Computed values

PBEsol gives Sn5Ge in Cm ((010) in-plane biaxial strain of +2.4%) a longest Ge bond length in the first coordination shell of 2.746 Å and an εzz (z normal to the (010) plane) of -2.315 %.
PBEsol predicts that Ta2GeTe in Imm2 has a longest Ge bond length in the first coordination shell of 2.646 Å.
PBEsol gives GeSi5 in C2/m ((100) in-plane biaxial strain of +1.2%) a longest Ge bond length in the first coordination shell of 2.423 Å and an εzz (z normal to the (100) plane) of -0.823 %.
PBEsol gives Pt4Ni2Ge3 in Amm2 (-0.5% strain applied along the [001] axis) a longest Ge bond length in the first coordination shell of 2.704 Å and an average strain perpendicular to the loading direction of 0.271 %.
PBE gives W2MoGeSi5 in Cm (-1.5% strain applied along the [001] axis) a longest Ge bond length in the first coordination shell of 2.679 Å and an average strain perpendicular to the loading direction of 0.307 %.
PBEsol gives GeSiO4 in P21 (+0.8% biaxial strain in the (001) plane) a longest Ge bond length in the first coordination shell of 1.755 Å and an εzz (z normal to the (001) plane) of -0.040 %.
PBE gives GeSi2O6 in C2 (+0.75% strain applied along the [001] axis) a longest Ge bond length in the first coordination shell of 1.755 Å and an average strain perpendicular to the loading direction of -0.158 %.
PBEsol gives Ti3GeO8 in Pm (-2% strain applied along the [010] axis) a longest Ge bond length in the first coordination shell of 1.887 Å and an average strain perpendicular to the loading direction of 0.325 %.
PBE predicts that Ge6SSe2Te3 in C2 ((001) in-plane biaxial strain of -0.5%) has a longest Ge bond length in the first coordination shell of 3.113 Å and an εzz (z normal to the (001) plane) of 0.356 %.
PBE predicts that SiGeN2O in Cc (+1% strain applied along the [100] axis) has a longest Ge bond length in the first coordination shell of 1.849 Å and an average strain perpendicular to the loading direction of -0.229 %.
PBEsol gives Ge4Si in Imma ((010) in-plane biaxial strain of -1%) a longest Ge bond length in the first coordination shell of 2.445 Å and an εzz (z normal to the (010) plane) of 0.482 %.
PBEsol predicts that CoNi2GeSi2 in Pm (+1.5% biaxial strain in the (001) plane) has a longest Ge bond length in the first coordination shell of 2.718 Å and an εzz (z normal to the (001) plane) of -2.099 %.
PBEsol predicts that CoNi3Ge2Si2 in Pm (+2.4% biaxial strain in the (001) plane) has a longest Ge bond length in the first coordination shell of 2.834 Å and an εzz (z normal to the (001) plane) of -2.365 %.
r2SCAN predicts that SiGeP2O in P21 (+0.5% biaxial strain in the (010) plane) has a longest Ge bond length in the first coordination shell of 1.828 Å and an εzz (z normal to the (010) plane) of -0.056 %.
PBEsol predicts that GePb5C5Sn in Cm ((001) in-plane biaxial strain of +1%) has a longest Ge bond length in the first coordination shell of 2.630 Å and an εzz (z normal to the (001) plane) of -0.471 %.
PBEsol predicts that PtNi7Ge7Si in Cm ((001) in-plane biaxial strain of -1.6%) has a longest Ge bond length in the first coordination shell of 2.810 Å and an εzz (z normal to the (001) plane) of 1.740 %.
PBEsol gives Pt4SiGe3 in Pm ((100) in-plane biaxial strain of -1%) a longest Ge bond length in the first coordination shell of 2.986 Å and an εzz (z normal to the (100) plane) of 1.175 %.
PBEsol gives MgGeO2 in Amm2 (at p = 5 GPa) a longest Ge bond length in the first coordination shell of 2.149 Å and a volume change of -5.163 %.
PBEsol predicts that Pb2ZrGeN4 in Cm (at p = 10 GPa) has a longest Ge bond length in the first coordination shell of 1.854 Å and a volume change of -9.169 %.
PBEsol predicts that Ti2SiGe in C2/m (-1.2% biaxial strain in the (010) plane) has a longest Ge bond length in the first coordination shell of 3.022 Å and an εzz (z normal to the (010) plane) of 1.159 %.
PBE gives ZrMo3Fe3Ge6 in Cmm2 (remark: not the ground state) a longest Ge bond length in the first coordination shell of 2.892 Å.
PBE gives PtNi3GeSi3 in Pm (+1.5% strain applied along the [001] axis) a longest Ge bond length in the first coordination shell of 2.527 Å and an average strain perpendicular to the loading direction of -0.478 %.
PBE gives SnSi3Ge4 in Amm2 ((010) in-plane biaxial strain of -1%) a longest Ge bond length in the first coordination shell of 2.606 Å and an εzz (z normal to the (010) plane) of 0.515 %.
r²SCAN+D3(BJ) predicts that ZrGeTe4 in Cmc21 has a longest Ge bond length in the first coordination shell of 2.854 Å.
PBE gives C2GeSi in C2/m (at p = 3 GPa) a longest Ge bond length in the first coordination shell of 2.076 Å and a volume change of -2.126 %.
r2SCAN gives WGeSi in C2/m ((010) in-plane biaxial strain of +2.4%) a longest Ge bond length in the first coordination shell of 2.871 Å and an εzz (z normal to the (010) plane) of -1.181 %.
PBEsol gives Pt8Ge3Si5 in Pm ((001) in-plane biaxial strain of +0.5%) a longest Ge bond length in the first coordination shell of 2.954 Å and an εzz (z normal to the (001) plane) of -0.518 %.
r2SCAN predicts that PtNiGe2 in Pmn21 ((001) in-plane biaxial strain of +0.5%) has a longest Ge bond length in the first coordination shell of 2.590 Å and an εzz (z normal to the (001) plane) of -0.590 %.
PBEsol gives AuCu3Ge4 in P2/m (-1.5% strain applied along the [100] axis) a longest Ge bond length in the first coordination shell of 2.654 Å and an average strain perpendicular to the loading direction of 0.438 %.
PBEsol gives Zn2SnGeN4 in Pc (+2% strain applied along the [100] axis) a longest Ge bond length in the first coordination shell of 1.906 Å and an average strain perpendicular to the loading direction of -0.433 %.
PBEsol gives GeSi3 in Pmn21 ((010) in-plane biaxial strain of +1.5%) a longest Ge bond length in the first coordination shell of 2.417 Å and an εzz (z normal to the (010) plane) of -0.692 %.
PBEsol predicts that Ge6STe5 in P1 ((001) in-plane biaxial strain of +1.5%) has a longest Ge bond length in the first coordination shell of 3.245 Å.